Computed values

| compound | space group | case | experimental value | theory | remark | ionisation energy [eV] |
|---|---|---|---|---|---|---|
| wurtzite AlN | P63mc | (11-20) surface, 4.7 Å film | AlN (P63mc): ionisation energy = 9.5 eV (air-exposed epitaxial film, unchanged after sputter and anneal, synchrotron ARUPS) | AM05 | - | 5.43 |
| HfTiN2Cl2 | P21/m | sheet, 2 layers | - | vdW-DF-cx | - | 6.41 |
| aluminium oxide (11-20) | R3m | 7.6 Å film | - | PBEsol | - | 6.73 |
| GeSiO4 | Cmmm | (010) surface, 9.2 Å film | - | r2SCAN | - | 7.86 |
| alpha-SnO | P4/nmm | sheet, 1 layer | SnO (P4/nmm): ionisation energy = 4.65 eV (film, p-type, measured in air, photoelectron spectroscopy in air) | LDA | - | 5.65 |
| antimony tritelluride | R-3m | two-dimensional structure, 3 layers | - | r²SCAN+rVV10 | - | 4.63 |
| cadmium(II) chloride | - | Br substitutional on Cl in a sheet, 1 in 24 | - | r2SCAN | - | 8.28 |
| ScAlN2 (010) | Cm | 10.1 Å film | - | PBEsol | - | 4.26 |
| TiMoTe2Se2 | - | sheet | - | revPBE | - | 4.93 |
| Cd4I3Br3Cl2 | - | two-dimensional structure | - | PBE | doubtful | 6.63 |
| InGa2AsSb2 | P3m1 | (11-20) surface, 4.3 Å film | - | PBE+D3(BJ) | - | 4.87 |
| 2H-MoTe2 | P63/mmc | sheet, 3 layers | MoTe2 (P63/mmc): ionisation energy = 4.9 eV ((0001) face, photoemission) | r²SCAN+rVV10 | - | 4.99 |
| InGa2P2As (100) | Imm2 | 6.1 Å film | - | PBE | - | 5.15 |
| InGaAlAs3 (11-20) | P3m1 | 4.1 Å film | - | HSEsol | - | 5.79 |
| Ag2Tl2AsCl (100) | Pmn2_1 | 9.2 Å film | - | PBE | - | 4.26 |
| GaAlAs2 | Cm | (010) surface, 6.0 Å film | - | MS2 | - | 5.39 |